First-principles data

formula	system	theory	remark	bond dissociation energy at 0 K [eV]
splitting of a free WCl4(NH2) molecule into neutral WCl3(NH2) and Cl fragments	-	r2SCAN-D4//ωB97X-D3(BJ)	not checked against measurements	3.55
splitting of a free MoCl3Br molecule into neutral MoCl3 and Br fragments	-	B2GP-PLYP-D3(BJ)//ωB97X-D3(BJ)	not checked against measurements	2.96
the gas-phase dissociation PH2(SH) → PH2 + SH	-	PBE0-D3(BJ)//ωB97X-D3(BJ)	not checked against measurements	2.80
Au + O dissociation channel of the isolated AuO molecule	-	CCSD(T)//ωB97X-D3(BJ)	not checked against measurements; includes a large, rough spin-orbit shift	2.18
gas-phase dissociation PhCN → Ph + CN	parent molecule: benzonitrile	r2SCAN-D4//ωB97X-D3(BJ)	not checked against measurements	5.59
Pt + O dissociation channel of the isolated PtO molecule	-	ωB97M-V//ωB97X-D3(BJ)	not checked against measurements; unsure, as CCSD(T) disagrees; includes a large, rough spin-orbit shift; a ground state's spin is unsure	3.67
gas-phase dissociation AlH2(SiMe3) → AlH2 + SiMe3	-	B2GP-PLYP-D3(BJ)//ωB97X-D3(BJ)	not checked against measurements	2.88
gas-phase dissociation CF3C≡CH → CF3CC + H	parent molecule: 3,3,3-trifluoropropyne	ωB97M-V//ωB97X-D3(BJ)	not checked against measurements	5.89
gas-phase dissociation Si(OMe)2(OtBu) → Si(OMe)(OtBu) + OCH3	-	r2SCAN-D4//ωB97X-D3(BJ)	not checked against measurements	2.93
splitting of a free SiH3Cl molecule into neutral SiH3 and Cl fragments	-	CCSD(T)//ωB97X-D3(BJ)	not checked against measurements	4.60
splitting of a free S(O)H molecule into neutral SH and O fragments	-	B2GP-PLYP-D3(BJ)//ωB97X-D3(BJ)	not checked against measurements	4.09
gas-phase dissociation S(OH)(OEt) → S(OH) + OEt	-	r2SCAN-D4//ωB97X-D3(BJ)	not checked against measurements; a structure keeps a stray imaginary mode	2.53
gas-phase dissociation SiCl3(StBu) → SiCl2(StBu) + Cl	-	r2SCAN-D4//ωB97X-D3(BJ)	not checked against measurements	4.47
the gas-phase dissociation NsBu2 → CH3CHNCH(CH3)CH2CH3 + C2H5	parent molecule: di-sec-butylaminyl radical	CCSD(T)//ωB97X-D3(BJ)	not checked against measurements	0.75
splitting of a free GeH(SiH3) molecule into neutral Ge(SiH3) and H fragments	-	CCSD(T)//ωB97X-D3(BJ)	not checked against measurements	2.90
gas-phase dissociation SiCl3(NHMe) → SiCl3 + NHMe	-	PBE0-D3(BJ)//ωB97X-D3(BJ)	not checked against measurements	4.22